Computed values

[rVV10] monoclinic Ta2PdSe6 (C2/m, No. 12), neutral missing Ta atom, 27-site supercell: mean density of states in a window of roughly ±0.4 eV centred on E_F = 0.303 states/eV per atom
[r2SCAN+rVV10] WMo2Se2Te4 (P-6m2), Sb substituting for W, 1 in 4: calculated largest energy gap near the Fermi level = 0.334 eV, calculated ε(lowest unoccupied) − ε(highest occupied) = 0.000 eV
[HISS] suredaite (PbSnS3), (010) surface plane, thickness t = 3.9 Å: VBM depth below vacuum = 7.0 eV
[evGW0@r2SCAN] alpha-potassium octahydridotriborate, Zn at the B position (4-fold site), Zn doping level: 8.33%: calculated largest energy gap near the Fermi level = 4.229 eV, calculated ε(lowest unoccupied) − ε(highest occupied) = 4.084 eV
[GGA-PBEsol] NbTi2SiC4 (P3m1), B substituting for C (next to 3 Si and 1 Ti), 1 in 16: mean density of states in a window of roughly ±0.4 eV centred on E_F = 0.320 states/eV per atom
[DFT-LDA] InGe6Te8 (R-3), sheet, 2 layers: mean density of states in a window of roughly ±0.2 eV centred on E_F = 0.541 states/eV per atom
[MACE-MPA-0+D3(BJ) (machine-learned potential)] RbAg2Cl3 (Immm), (010) surface, 8.2 Å film: surface formation energy = 0.3 J/m²
[GAM] rhombohedral MgSc2Pd4Sn (R-3m, No. 166), neutral missing Pd atom (next to 3 Mg, 6 Pd, 4 Sc and 1 Sn), 32-atom host supercell, chemical potentials taken from the elemental phases (remark: doubtful: it includes the strain energy of another functional's geometry): defect formation energy = 2.6 eV
[GGA-PBEsol] orthorhombic In2Sn5 (Immm, No. 71): a = 3.357 Å, lattice constant b = 4.600 Å, lattice constant c = 24.25 Å, ρ = 7.303 g cm⁻³, average nearest-neighbour interatomic distance = 3.164 Å, minimum distance between any two atoms = 3.082 Å
[r²SCAN] In4PAs3 (Pm), neutral P-on-As antisite (site 3 of 3), 32-atom cell: mean outward displacement of first-shell atoms from the defect site = -0.061 Å, max. displacement of host atoms = 0.065 Å
[HSE] tetragonal V5Sb4 (I4/m, No. 87): mean density of states in a window of roughly ±0.2 eV centred on E_F = 0.449 states/eV per atom
[HSE] (110)-oriented monoclinic Sc2Zr3Ni2 surface (C2/m, No. 12), thickness t = 9.3 Å: calculated bandgap = 0.0 eV
[vdW-DF2] (10-10)-oriented hexagonal Mg3RuPd2Sn3 surface (P-62m, No. 189), thickness t = 6.6 Å: work function φ = 4.5 eV
[r²SCAN] rhombohedral YTl2InBr6 (R3, No. 146), Cd at the Tl position (site 2 of 2), 1 out of 6: net spin magnetization integrated over the cell = 1 Bohr magnetons, largest atomic spin magnetic moment = 0.492 Bohr magnetons
[rVV10] Ta2W3S10 (Cm), sheet, 1 layer: work function φ = 5.9 eV
[r2SCAN+rVV10] cubic Fe7GaN2 (Fm-3m, No. 225), neutral missing N atom, 40-atom host supercell, chemical potentials taken from the elemental phases: defect formation energy = 0.8 eV
[EV93] Ag2ZnCoTeO6 (C2): largest atomic spin magnetic moment = 2.609 Bohr magnetons, median optical transition energy E_med = 6.389 eV
[GGA-PBEsol] cubic Mo3Al2C (P4132, No. 213), Ag at the Mo position, 1 out of 12: mean density of states in a window of roughly ±0.4 eV centred on E_F = 0.598 states/eV per atom
[r²SCAN] trigonal MnFe2Co4Pd2 (P3m1, No. 156), Ni at the Pd position (site 2 of 2), Ni doping level: 12.5%: a = 2.653 Å, lattice constant c = 18.37 Å, ⟨d⟩ from the doped site to its 12 NNs = 2.626 Å, ΔV/V (per-atom volumes) = -1.177 %
[HSEsol] CaNi4O8 (R-3m): calculated largest energy gap near the Fermi level = 1.411 eV, calculated ε(lowest unoccupied) − ε(highest occupied) = 1.411 eV, largest atomic spin magnetic moment = 1.686 Bohr magnetons
[TM] orthorhombic ordered Ta1.5Nb2.5N3 (Amm2, No. 38) (remark: doubtful: it includes the strain energy of another functional's geometry): formation energy referenced to the I4/mmm phases of Nb4N3 and Ta4N3 = 0.772 meV atom⁻¹
[PBE0+SOC] InGa4P4As (R3m): calculated largest energy gap near the Fermi level = 2.399 eV, calculated ε(lowest unoccupied) − ε(highest occupied) = 2.399 eV
[HSE] monoclinic Hg2Zn4SSe5 (Cm, No. 8): E_f = -0.7 eV per atom
[rVV10] trigonal SiBiTe3 (P-31m, No. 162), two-dimensional crystal, 1 layer thick: conduction band minimum below the vacuum level = 4.2 eV
[DFT-LDA] tetragonal TiIr2In (P4/mmm, No. 123), neutral N in an interstitial position, 32-atom host supercell, chemical potentials taken from the elemental phases (remark: doubtful: it includes the strain energy of another functional's geometry): defect formation energy = -1.3 eV
[HSE] (001)-oriented orthorhombic DyNiIn2 surface (Cmcm, No. 63), thickness t = 3.7 Å: magnetic moment per atom = 1.4 μB per atom
[PET-OMat-S (machine-learned potential)] Y4CuSeS2 (P2/m), Sc substituting for Y (next to 2 Cu, 3 S and 1 Se), 1 in 16: substitution energy E_sub = 0.4 eV
[MACE-MPA-0 (machine-learned potential)] tetragonal La2SbTe3 (P4/nmm, No. 129): lowest zone-centre optic mode frequency (negative when imaginary) = -71.45 1/cm
[N12-SX] (010)-oriented monoclinic Mg2CdSe3 surface (Cc, No. 9), thickness t = 19.0 Å (remark: doubtful: it includes the strain energy of another functional's geometry): surface formation energy = 0.4 J/m²
[r²SCAN] Ga2Al3As3Sb2 (Imm2), neutral Al-on-Ga antisite (next to 4 As), 30-atom cell: mean outward displacement of first-shell atoms from the defect site = -0.003 Å, max. displacement of host atoms = 0.005 Å
[DFT-LDA] monoclinic ordered Na0.25Li0.75HSe (P2, No. 3): harmonic average of the effective mass of holes over crystal directions = 0.852 m_0
[r²SCAN] trigonal Pd25Ge9 (P-3, No. 147), Sn at the Ge position (8-fold site), 1 out of 9: mean density of states in a window of roughly ±0.4 eV centred on E_F = 0.409 states/eV per atom